β-Si3N4, carbon–magnesium defect pair (C_N–Mg_Si), lowest-energy configuration for each charge state; DD-r2SCAN (remark: not checked against measurements); charge-state transition level (0/1−) referenced to the VBM: 2.22 eV; pressure coefficient of ε(0/-1) − E_V: 1 meV/GPa; pressure coefficient of the depth of the (0/-1) charge transition level below the conduction band edge: 13 meV/GPa
ZnMgO2 (Pmc21), lead replacing magnesium (Pb_Mg), ordered phase of the alloy; r2SCAN with HSE06 band edges (remark: spin-orbit coupling matters here, and is left out; the host's gap may be too narrow); charge-state transition level (1+/0) referenced to the VBM: 1.97 eV; charge-state transition level (1+/0) under the CBM: 1.90 eV
sinoite (Si2N2O), cobalt replacing silicon (Co_Si), net spin moment: 5 μB for charge 0, 4 μB for charge -1; DFT (r2SCAN) (remark: this method missed its lab check); charge-state transition level (0/1−) referenced to the VBM: 1.24 eV; charge-state transition level (0/1−) under the CBM: 4.39 eV
zircon-type HfSiO4, silicon on the hafnium site (Si_Hf), net spin moment: 1 μB for charge -1, 0 μB for charge -2; hybrid DFT (HSE06); charge-state transition level (1−/2−) referenced to the VBM: 5.38 eV; charge-state transition level (1−/2−) under the CBM: 1.86 eV